{"formula": "SnCu2Ca", "sg": "#123", "xc": "PET-OMat-S (machine-learned potential)", "bulk modulus B [GPa]": 58}
{"formula": "MgCaK2F6", "sg": "#225", "xc": "DFT (r2SCAN)", "static ε_r": 10.3}
{"formula": "GaAlCa2O5", "sg": "#8", "xc": "DFT-PBEsol", "formation enthalpy [eV atom⁻¹]": -2.77}
{"formula": "SnTaSe2", "sg": "#187", "xc": "DFT (r2SCAN)", "computed electronic band gap [eV]": 0.00}
{"formula": "VTiHfSi6", "sg": "#8", "xc": "hybrid DFT (HSE06)", "average DOS within approximately ±0.2 eV of the Fermi level [states/eV per atom]": 0.331}
{"formula": "Rh2Ta", "sg": "#63", "xc": "r2SCAN+SOC", "formation enthalpy [eV atom⁻¹]": -0.50}
{"formula": "BiPd4In4Sb3", "sg": "#215", "xc": "DFT (r2SCAN)", "computed electronic band gap [eV]": 0.00}
{"formula": "Cu2GeS3", "sg": "#44", "case": "uniaxially strained by +2.4% along [001]", "xc": "DFT-PBEsol", "average DOS within approximately ±0.2 eV of the Fermi level [states/eV per atom]": 0.088, "strain-induced change in total energy [meV atom⁻¹]": 1.822, "stress along the uniaxial loading direction (positive for tension) [GPa]": 1.393}
{"formula": "Al4ScAs5", "sg": "#82", "xc": "GFN1-xTB (tight binding)", "lowest zone-centre optic mode frequency (negative when imaginary) [cm-1]": 39.23}
{"formula": "Sr5Se4Te", "sg": "#87", "xc": "DFT-PBEsol", "elastic constant C13 [GPa]": 13.63, "elastic constant C33 [GPa]": 100.6, "elastic constant C44 [GPa]": 19.62, "Hill-averaged Poisson ratio": 0.237, "polycrystalline longitudinal sound velocity [km/s]": 4.099, "shear sound speed (polycrystalline) [km/s]": 2.405}
{"formula": "NiRuMoW", "sg": "#47", "xc": "DFT (r2SCAN)", "electron-phonon coupling strength λ": 0.507, "conduction-electron mean free path at room temperature [nm]": 7.212}
{"formula": "LiF3", "sg": "#166", "xc": "RPA@r2SCAN", "formation enthalpy [eV atom⁻¹]": -1.21}
{"formula": "WTiNbSi6", "sg": "#3", "xc": "DFT-PBEsol", "lowest zone-centre optic mode frequency (negative when imaginary) [cm-1]": 138.5, "electron-phonon coupling strength λ": 0.356, "conduction-electron mean free path at room temperature [nm]": 7.822}
{"formula": "GeTe2", "sg": "#43", "case": "-3% (001) biaxial strain", "xc": "DFT-PBEsol", "strain-induced change in total energy [meV atom⁻¹]": 6.910, "mean in-plane stress σ_∥ (positive = tensile) [GPa]": -1.064}
{"formula": "GaInPSb", "sg": "#25", "case": "+3% (100) biaxial strain, out-of-plane dimension fixed", "xc": "DFT (r2SCAN)", "mean NN distance [Å]": 2.580, "minimum first-shell coordination distance d_min of Ga [Å]": 2.490, "maximum distance from Ga to its first-shell neighbors [Å]": 2.692}
{"formula": "LuK3BrCl5", "sg": "#1", "xc": "DFT (r2SCAN)", "static ε_r": 6.2}